Simulation summary

DFT (r2SCAN) predicts that monoclinic ScHf3Mn8 (#8) has a Sc 3d PDOS per atom integrated over occupied states of 1.9, a centroid of the occupied Sc 3d PDOS (EF = 0) of -1.67 eV, a Hf 5d PDOS per atom integrated over occupied states of 3.2, a centroid of the occupied Hf 5d PDOS (EF = 0) of -1.87 eV, a Mn 3d PDOS per atom integrated over occupied states of 5.7 and a centroid of the occupied Mn 3d PDOS (EF = 0) of -2.77 eV. DFT (r2SCAN) gives Sc3Pd4Ga2 (C2/m) a Ga 4p PDOS per atom integrated over occupied states of 2.5 and a centroid of the occupied Ga 4p PDOS (EF = 0) of -2.84 eV. DFT (r2SCAN) gives monoclinic Sc3Zr2TaN6 (#12) a ħω_p (intraband, unscreened) of 6.02 eV, a smallest principal Drude plasma energy ħω_p of 5.35 eV, a lowest plasmon energy ħω_pl of 2.62 eV, a transparency bandwidth above the plasmon resonance of 0.04 eV, a plasmonic FOM (−Re ε/Im ε) at 633 nm of 3.5 and an opaque-surface solar absorptance α_sol of 27 %. DFT (r2SCAN) gives LaZnAsN (R3m) a ħω_p (intraband, unscreened) of 3.27 eV, a smallest principal Drude plasma energy ħω_p of 2.63 eV, a lowest plasmon energy ħω_pl of 2.36 eV, a transparency bandwidth above the plasmon resonance of 0.00 eV, a plasmonic FOM (−Re ε/Im ε) at 633 nm of 0.28 and an opaque-surface solar absorptance α_sol of 60 %. r2SCAN+rVV10 gives orthorhombic Rb5O2F (#63) a V/N of 31.1 Å³/atom. r2SCAN shifted to the HSE06 gap predicts that tetragonal Bi2ZnTiO6 (#107) has a direct-transition absorption onset at α = 1 × 10⁴ cm⁻¹ of 3.93 eV, a theoretical E_onset − Eg of 1.21 eV, a direct-transition absorption onset at α = 10 × 10⁴ cm⁻¹ of 4.09 eV, a direct absorption coefficient at 589 nm of 0.00 per μm and a maximum theoretical PV efficiency for a 0.5-micrometer-thick absorber (direct absorption only) of 0.0 %. r2SCAN+rVV10 gives monoclinic Tl2Sn2S5 (#15) a theoretical minimum direct energy gap of 1.69 eV and a theoretical band gap including spin-orbit coupling of 1.62 eV. Measurements on it find a band gap of 1.17 eV. DFT (r2SCAN) gives monoclinic SnTaO3 (#5) a Bader partial charge averaged over Sn sites of 0.78 e, a Bader partial charge averaged over Ta sites of 2.99 e and a Bader partial charge averaged over O sites of -1.26 e.